formula; space group; functional; result
In3AlSb4; I-42m; r2SCAN+rVV10; "Sb quadrupolar coupling magnitude 55.2 MHz; highest NQR transition frequency for Sb 16.2 MHz"
SrCa3Rh; Pm; r²SCAN; DOS at EF 0.57 per eV per atom
BaNiAuSn2; P4/nmm; r²SCAN; ρ × λ (worst axis) 18.9 ×10⁻¹⁶ Ω m²
Zr2Cu5Zn5; Pmmm; r²SCAN; "interband contribution to ε2 at 3 eV 11; interband contribution to ε2 at 5 eV 11"
Mg3RuRh2Sn3; P-62m; r²SCAN; "reflectance (λ = 450 nm) 36 %; reflectance (λ = 550 nm) 54 %; reflectance (λ = 633 nm) 54 %; reflectance (λ = 650 nm) 54 %"
TbHP4O12; P2_1/c; r²SCAN; "m*_DOS (electrons) 0.55 m₀; effective density of states in the conduction band at room temperature 1e+19 cm^-3; energy separation to the next conduction band 0.69 eV; hole density-of-states effective mass 21 m₀; valence band effective density of states Nv at room temperature 2.5e+21 cm^-3; energy spacing of the two uppermost valence bands 0.00 eV"
C24H30Dy2O18P6; P-1; r2SCAN+rVV10; electron effective mass 3.20 m₀
KAuNpTe3; Cmcm; r2SCAN+rVV10; atomic volume 32 Å³ per atom